Simulation summary

Within LAK, La3TiAl2O9 in P4/mmm (remark: doubtful) is found to have a largest on-site spin moment of 0.658 μ_B.
gallium indium aluminum nitride (GaInAl₂N₄) in No. 123 (at 8 GPa) was studied in GLLB-SC, where its electron effective mass equals 0.30 m₀.